r2SCAN+rVV10 run on H-covered InN(000-1) surface, reaction Al(CH3)3(g) + H* → Al(CH3)2* + CH4(g) (exchange with a surface group; the molecule's C atom bonds to the surface group's H atom, and the rest of the molecule stays on the surface) at a surface N atom, θ(H) = 3/4, in-plane cell area 1.30 nm² finished: change in activation energy on including ZPE, with the adsorbed state as the initial state = -0.13 eV, zero-point energy correction to the transition-state energy relative to the separated reactants = -0.06 eV, ΔE_ZPE of adsorption, prior to reaction = 0.08 eV, ΔE_ZPE of the overall reaction, from separated reactants to separated products = 0.01 eV
r2SCAN+rVV10 run on Si(110):H (1 H per top Si), etch step H2O2(g) → H2O (near the surface, with no covalent bond to it) + O (on the site's own Si and its neighbour Si), with the surface's Si-Si parted (the first reaction of H2O2 near the Si-Si back bond of (*Si)(*SiH)SiF2; once the site has reacted with 1 HF), in-plane cell area of 1.25 nm² finished: ΔE_ZPE, adsorbed reactant to TS = -0.03 eV, ZPE correction to the transition-state energy relative to the separated reactants = 0.01 eV, ΔZPE_ads (before reaction) = 0.05 eV, ZPE(product) − ZPE(separated reactants) = 0.05 eV
r2SCAN+rVV10 run on hydroxylated α-Al2O3(0001), with 15.3 bridging OH per nm², reaction O-H* + O-Al(NMe2)2* → (O)2Al(NMe2)* + HNMe2 (later ligand exchange; following O-H* + Al(NMe2)3 → O-Al(NMe2)2* + HNMe2; the grafted Al is bonded to one O and one OH of the surface), simulation cell of area 1.37 nm² finished: zero-point correction to the activation barrier (from the start of the path) = 0.01 eV, zero-point correction to ΔE_rxn to the separated products = 0.00 eV
r2SCAN+rVV10 run on α-quartz SiO2(0001) with 9.7 geminal silanols per nm², etch step (*O)2SiF2 + HF(g) + NH3(g) → (*O)SiF3 + *OH + NH3(g) (HF breaking the Si-O back bond, with NH3 as the proton's relay), 1.44 nm² cell (remark: the saddle covers only a later part of the step) finished: ZPE(TS) − ZPE(adsorbed state) = 0.00 eV, zero-point energy correction to the transition-state energy, relative to the separated reactants = 0.16 eV
r2SCAN+rVV10 run on fluorinated monoclinic HfO2(-111), with 18.3 F per nm², etch step *HfF4 + HF(g) → *HfF4-F + H (on 1 O) (HF splitting its H-F bond), at a site where one Hf atom starts bonded to O at 1.96, O at 1.98, O at 2.22, F at 2.01, F at 2.05, F at 2.14, F at 2.34 Å, 1.31 nm² cell (remark: the surface is metastable, as it has a lower form) finished: ZPE(TS) − ZPE(adsorbed state) = -0.03 eV, zero-point energy correction to the transition-state energy, relative to the separated reactants = 0.06 eV, zero-point vibrational energy correction to the adsorption energy before reaction = 0.08 eV, ZPE(product) − ZPE(separated reactants) = 0.11 eV
r2SCAN+rVV10 run on Ge(110), with one H on each top Ge atom, etch step (*Ge)Ge(OH)3 + H2O(g) + NH3(g) → *GeH + Ge(OH)4(g) + NH3(g) (H2O breaking the last Ge-Ge back bond, with NH3 as the proton's relay; once the site has reacted with 2 H2O), 1.36 nm² cell finished: ΔE_ZPE, adsorbed reactant to TS = -0.01 eV, ZPE correction to the transition-state energy relative to the separated reactants = 0.19 eV, vibrational zero-point term in the energy of co-adsorption of both unreacted molecules = 0.19 eV
r2SCAN+rVV10 run on otherwise H-covered Si(110), reaction SnH3* + H* → SnH2* + H2(g) (elimination from an adsorbed fragment; the group's H leaves with the other site's H) at two bonded surface atoms (Ge-SnH3 and Ge-H), 1.25 nm² cell finished: ΔE_ZPE for the activation barrier = -0.06 eV
r2SCAN+rVV10 run on clean bixbyite-type Y2O3(111), etch step *Y + *OH + HCl(g) → *Y-Cl + H2O(g) (HCl turning OH into H2O; once the site has reacted with 1 HCl), in-plane cell area of 1.94 nm² finished: ΔE_ZPE, adsorbed reactant to TS = -0.01 eV, ZPE correction to the transition-state energy relative to the separated reactants = 0.03 eV, ΔZPE_ads (before reaction) = 0.04 eV, ZPE contribution to the overall reaction energy (reactants and products both separated) = 0.07 eV
r2SCAN+rVV10 run on clean InAs(001)-β2(2×4), reaction In(CH3)3(g) → In(CH3)2* + CH3* (dissociative adsorption) at the two atoms of one dimer (bare As and bare As), at a top dimer, A_cell = 2.96 nm² finished: change in activation energy on including ZPE, with the adsorbed state as the initial state = 0.01 eV, zero-point energy correction to the transition-state energy relative to the separated reactants = 0.03 eV, ΔE_ZPE of adsorption, prior to reaction = 0.02 eV, ZPE contribution to the overall reaction energy, from the separated reactants to the product = 0.08 eV
r2SCAN+rVV10 run on 4H-SiC(000-1) with all other surface sites terminated by H, reaction F* + H* → HF(g) (recombinative desorption) at two neighbouring top atoms (C-F and C-H), simulation cell of area 0.98 nm² finished: ΔE_ZPE for the activation barrier = -0.19 eV, zero-point correction to ΔE_rxn to the separated products = -0.12 eV
r2SCAN+rVV10 run on (0001) face of beta-Si3N4 carrying 6.0 NH2 and 6.0 NH groups per square nanometer, etch step (*N)2(*NH)SiH + H2O(g) → (*N)2SiH(OH)···*NH2 (H2O adding across the Si-N back bond (to *NH)), in-plane cell area of 1.50 nm² finished: ΔE_ZPE, adsorbed reactant to TS = -0.10 eV, ΔZPE_ads (before reaction) = 0.11 eV
r2SCAN+rVV10 run on otherwise uncovered (10-10) surface of GaN, reaction In(CH3)2* + H* → InCH3* + CH4(g) (elimination from an adsorbed fragment; the group's CH3 leaves with the other site's H) at two bonded surface atoms (Ga-H and N-In(CH3)2), surface supercell of 1.32 nm² (remark: the surface rearranged as it relaxed) finished: change in activation barrier due to zero-point energy = -0.07 eV, change in the reaction energy on including ZPE, with the products fully separated = 0.04 eV
r2SCAN+rVV10 run on adsorbate-free Ir(111), reaction F* + SiMe3* → SiMe3F (ligand's removal by a reducing agent's fragment; following SiMe3F → SiMe3* + F*; the grafted Si is bonded to one Ir of the surface), surface supercell of 1.02 nm² finished: change in activation barrier due to zero-point energy = -0.01 eV
r2SCAN+rVV10 run on hydroxylated hexagonal La2O3(0001) surface with 10.0 OH/nm², reaction O-H* + Ta(NMe2)5 → O-Ta(NMe2)4* + HNMe2 (first ligand exchange), surface supercell of 1.20 nm² finished: change in activation energy on including ZPE, with the adsorbed state as the initial state = -0.10 eV, zero-point energy correction to the transition-state energy relative to the separated reactants = -0.07 eV, ΔE_ZPE of adsorption, prior to reaction = 0.03 eV, ΔE_ZPE of the overall reaction, from separated reactants to separated products = 0.03 eV
r2SCAN+rVV10 run on clean (110) face of InSb, reaction Si2H6(g) → SiH3* + SiH3* (dissociative adsorption; SiH3 goes to the In atom and SiH3 to the Sb atom) at two bonded surface atoms (bare In and bare Sb), surface supercell of 1.80 nm² finished: change in activation energy on including ZPE, with the adsorbed state as the initial state = -0.05 eV, zero-point energy correction to the transition-state energy relative to the separated reactants = -0.03 eV, ΔE_ZPE of adsorption, prior to reaction = 0.02 eV, ZPE contribution to the overall reaction energy, from the separated reactants to the product = 0.00 eV
r2SCAN+rVV10 run on hydroxyl-covered β-Ga2O3(010) surface bearing 5.8 terminal and 5.8 bridging OH groups nm⁻², reaction O-H* + GaMe2(OiPr) → O-GaMe(OiPr)* + CH4 (first ligand exchange), surface supercell of 1.37 nm² (remark: other bonds change too) finished: change in activation energy on including ZPE, with the adsorbed state as the initial state = -0.13 eV, zero-point energy correction to the transition-state energy relative to the separated reactants = -0.07 eV
r2SCAN+rVV10 run on bare (110) facet of InP, etch step *In + *PH2 + HBr(g) → *In-Br + PH3(g) (HBr turning PH2 into PH3; once the site has reacted with 2 HBr), cell area 1.47 nm² (remark: the reference surface relaxed to a lower form) finished: ZPE(TS) − ZPE(adsorbed state) = -0.02 eV, zero-point energy correction to the transition-state energy, relative to the separated reactants = 0.02 eV, zero-point vibrational energy correction to the adsorption energy before reaction = 0.04 eV, zero-point contribution to the reaction energy with reactants and products both at infinite separation = 0.01 eV
r2SCAN+rVV10 run on clean Si0.5Ge0.5(001)-(2×1) strained to Si (−2.0%), reaction Sn (adatom) + Si (top layer) → Sn (top layer) + Si (adatom) (an adatom's exchange into the top layer), surface supercell of 2.36 nm² (remark: a structure isn't fully relaxed; one random arrangement of the alloy) finished: change in activation barrier due to zero-point energy = -0.03 eV